At the vdW-DF2 level, SiMe3F adsorbed on bare W(110) (coverage 0.88 per nm², intact) shows a shortest bond from adsorbate F to surface W of 2.49 Å.